At the rev-vdW-DF2 level, an ordered monolayer of the carboxylic acid C8H8O2 (R-COOH → RCOO* + ½ H2, R = benzyl) on bare Co(0001) (4.76 molecules per nm², 2 per cell) (remark: this kind of calculation missed its lab check; such tilts were far too large) shows a mean polar angle of the tail axes w.r.t. the surface normal of 40 degrees.

According to rev-vdW-DF2, an ordered monolayer of the carboxylic acid C13H26O2 (R-COOH → RCOO* + H*, R = dodecyl, H* on a surface anion) on bare rutile GeO2(110) (4.2 molecules per nm², 3 per cell) (remark: this kind of calculation missed its lab check; sensitive to the slab's thickness; such tilts were far too large; protons moved, so the layer isn't quite the equation's product) has a mean polar angle of the tail axes w.r.t. the surface normal of 45.7 degrees.

According to rev-vdW-DF2, an ordered monolayer of the carboxylic acid C8H8O2 (R-COOH → RCOO* + ½ H2, R = benzyl) on adsorbate-free NiAl(110) (3.46 molecules per nm², 2 per cell) (remark: this kind of calculation missed its lab check; such tilts were far too large) has a mean polar angle of the tail axes w.r.t. the surface normal of 66 degrees.

According to rev-vdW-DF2, an ordered monolayer of the carboxylic acid C7H6O2 (R-COOH → RCOO* + H*, R = phenyl, H* on a surface anion) on wurtzite ZnO, clean (10-10) surface (3.98 molecules per nm², 2 per cell) (remark: this kind of calculation missed its lab check; such tilts were far too large) has a mean polar angle of the tail axes w.r.t. the surface normal of 33 degrees.

At the rev-vdW-DF2 level, an ordered monolayer of the carboxylic acid C5H10O2 (R-COOH → RCOO* + H*, R = butyl, H* on a surface anion) on bare hexagonal La2O3(0001) (2.99 molecules per nm², 2 per cell) (remark: this kind of calculation missed its lab check; such tilts were far too large; includes a rearrangement of the surface) shows a mean polar angle of the tail axes w.r.t. the surface normal of 68.5 degrees.

According to rev-vdW-DF2, an ordered monolayer of the phosphonic acid C11H25O4P (R-PO(OH)2 → RPO3H* + H*, R = 11-hydroxyundecyl, H* on a surface anion) on bare GaN(10-10) (4.06 molecules per nm², 2 per cell) (remark: this kind of calculation missed its lab check; such tilts were far too large; protons moved, so the layer isn't quite the equation's product) has a mean polar angle of the tail axes w.r.t. the surface normal of 43 degrees.

According to rev-vdW-DF2, an ordered monolayer of the aminosilane C10H12F5NSi (O-H* + R-SiMe2(NMe2) → O-SiMe2R* + HNMe2, R = pentafluorophenyl) on OH-covered (0001) face of α-Al2O3 bearing 15.3 bridging OH groups per square nanometre (2.56 molecules per nm², 2 per cell) (remark: this kind of calculation missed its lab check; such tilts were far too large) has a mean polar angle of the tail axes w.r.t. the surface normal of 34 degrees.

At the rev-vdW-DF2 level, an ordered monolayer of the alcohol C8H18O (R-OH → RO* + ½ H2, R = octyl) on clean Cu(100) (4.51 molecules per nm², 2 per cell) (remark: this kind of calculation missed its lab check; such tilts were far too large) shows a mean polar angle of the tail axes w.r.t. the surface normal of 37 degrees.

At the rev-vdW-DF2 level, an ordered monolayer of the sulfonic acid C4H10O3S (R-SO3H → RSO3* + ½ H2, R = butyl) on clean Rh(111) (4.6 molecules per nm², 2 per cell) (remark: this kind of calculation missed its lab check; such tilts were far too large) shows a mean polar angle of the tail axes w.r.t. the surface normal of 37 degrees.